formula & space group & system & functional & remark & result \\
\hline
3C-SiC & F-43m & C on Si's site next to N on C's site, 3C polytype, charge 0, spin 1/2, about C3v symmetry, nucleus: C with 3 C at 1.56 Å, part of the defect and with the most spin & r²SCAN on HSE06 geometries & in a test radical the isotropic part was over 25% off the all-electron value & A$_{iso}$(¹³C) 124 MHz; axial component b of the carbon-13 hyperfine tensor (A∥ = a + 2b) 47.8 MHz \\
cubic C & Fd$\bar{3}$m, #227 & substitutional Li atom, charge -2, spin 1/2, about C3v symmetry, nucleus: C with 4 C at 1.53 to 1.55 Å, 2.4 Å from the atom with the most spin, mean of 3 alike & PBEsol on HSE06 geometries & - & A$_{iso}$(¹³C) 22.4 MHz; axial component b of the carbon-13 hyperfine tensor (A∥ = a + 2b) 3.47 MHz; spin density integrated over the atom's Voronoi cell 0.026 electrons \\